At the RPA@PBEsol//r2SCAN+rVV10 level, HCl on free-standing monolayer MoS2 with 1/16 of the top-layer S atoms removed (associative (non-dissociative) adsorption at 0.72 nm⁻²) (remark: not checked against measurements) shows an adsorption energy (negative if bound) of -0.15 eV. According to rev-vdW-DF2, CH3CH(CH3)NH2* on Si-terminated CoSi2(111) (remark: this method missed its lab check) has an adsorption energy (negative if bound) of -1.24 eV and a formation energy (against CH4(g), NH3(g) and H2(g)) of 0.84 eV. According to HSE06-D3//r2SCAN+rVV10, HCOOH on the 2×1 reconstructed Si(100) surface terminated by one Cl per dimer atom (associative (non-dissociative) adsorption at 0.85 nm⁻²) (remark: not checked against measurements; at best metastable, as a reacted form is lower in r2SCAN+rVV10) has an adsorption energy (negative if bound) of -0.20 eV. At the r2SCAN+rVV10 level, W(NtBu)2(NMe2)2 adsorbed on hydroxylated α-Al2O3(0001), with 15.3 bridging OH per nm² (associative (non-dissociative) adsorption at 0.73 nm⁻²) (remark: not checked against measurements) shows an adsorption energy (negative if bound) of -1.08 eV. At the rev-vdW-DF2 level, O2 adsorbed on Ru(0001) precovered with 9.8 O per nm² (1.02 nm² cell) (remark: this method missed its lab check on clean surfaces) shows an adsorption energy (negative if bound) of -1.36 eV. At the optB88-vdW//rev-vdW-DF2 level, SiBr2Cl2/C54-TiSi2(131) (Si/Ti-terminated, axis convention a < b < c) (remark: the same calculation in rev-vdW-DF2 missed its lab check; some starts fell apart, so it may be short-lived) shows an adsorption energy (negative if bound) of -0.98 eV and a formation energy (against HCl(g), SiH4(g), HBr(g) and H2(g)) of -4.14 eV. According to RPA+rSE@PBEsol//r2SCAN+rVV10, AlCl3 on amorphous SiO2 with 4.1 OH/nm² (associative (non-dissociative) adsorption at 0.69 nm⁻²) (remark: not checked against measurements; one small patch, and a learned potential made the glass; counts from the monomer, though the vapour can be largely dimers; the surface is metastable, as it has a lower form) has an adsorption energy (negative if bound) of -1.71 eV. According to rev-vdW-DF2, H2 adsorbed on Al-terminated θ-CuAl2(001) precovered with 15.7 Al per nm² (1.46 nm² surface supercell) (remark: this method missed its lab check on clean surfaces; a stray imaginary mode, so a lower structure may lie near) has an adsorption energy (negative if bound) of -0.05 eV and a change in adsorption energy from the clean surface (positive if weaker) of 0.00 eV.